First-principles data

With HSE06, we obtain for the Bi_Si defect in Si₂CN₄ [Aea2, No. 41] a shortest Bi–N bond length, q = +1 of 2.04 Å, a displacement of Bi from the lattice site in charge state +1 of 0.32 Å, a shortest Bi–N bond length, q = 0 of 2.13 Å, a displacement of Bi from the lattice site in charge state 0 of 0.69 Å, a shortest Bi–N bond length, q = -1 of 2.18 Å and a displacement of Bi from the lattice site in charge state -1 of 0.77 Å.